Lu2YON2 in Immm, no. 71; DFT-PBE; atomic volume 13.7 A^3/atom
sodium magnesium vanadium oxide NaMg4V3O12 in I-42d, no. 122; DFT-r2SCAN; formation energy -2.80 eV per atom
NV⁻ defect with cap-site Ge in diamond strained by (−1.75%, +0.35%, 0%); r2SCAN energies of spin-polarised determinants; ΔEST (singlet minus triplet) 0.18 eV
calcium bismuth iodide Ca2BiI in C2/m, no. 12; r2SCAN+rVV10; atomic volume 34.5 A^3/atom
thallium actinium iodide TlAc2I2 in P-3m1, no. 164; rev-vdW-DF2; mass density 7.12 g/cm3; E_compound − E_competing phases 51 meV/atom; DOS at EF 0.48 per eV per atom
Cd(OH)2·H2O in P2_1/m, no. 11; r2SCAN+rVV10; net spin moment 0.00 μB/atom
ordered As2Te0.5Se2.5 in P2_1, no. 4; r2SCAN+rVV10; mass density 5.07 g/cm3; E_compound − E_competing phases -1 meV/atom; cohesive energy 2.94 eV per atom
lanthanum copper arsenide La2Cu3As3 in P6_322, no. 182, (10-10) facet; DFT-r2SCAN; surface energy σ 0.73 J/m²
Si-doped AlGaN (85% Al, [Si] = 10^18 cm⁻³) grown at 1050 °C with Δμ(N) = −1 eV; our DFT code (r2SCAN, Freysoldt); log₁₀ of the free-electron density ne in cm⁻³ 17.23; log10 of the fixed negative charge density in cm⁻³ 17.38; supersaturation of the n-type dopant 0.208 eV
magnesium indium selenide MgIn2Se4 in I-4, no. 82; DFT-r2SCAN; atomic volume 28.9 A^3/atom
alpha-quartz-type GaAsO4; DFT-r2SCAN; formation energy -1.63 eV per atom [experimental value: formation enthalpy -240.6 kcal/mol, or -1.739 eV/atom (298 K)]
Hf(HPO3)2 in P21/c; DFT-r2SCAN; optical dielectric constant calculated with r2SCAN 2.54
W Σ5(310) with B and N; our DFT code (PBE); boundary energy σGB -1.22 J/m²; GB embrittlement potency 0.268 eV per solute; dilation perpendicular to the boundary plane 0.541 Å
Cu2O, doped with 10^15 cm⁻³ Na, grown at 675 °C with anion share 0.95; VASP (PBEsol with hybrid band edges); log10(compensating charge concentration [cm^-3]) 18.49
Si(111) surface with 2/3 ML of H and 1/3 ML of I; VASP (PBE); E_grafting -0.247 eV per site; ionisation energy 5.00 eV; electron affinity 4.42 eV
zirconium platinum gallium antimonide Zr2Pt2GaSb in Pmc2_1, no. 26; DFT-r2SCAN; mass density 11.26 g/cm3; E_compound − E_competing phases 201 meV/atom; cohesive energy 5.63 eV per atom; DOS at EF 0.56 per eV per atom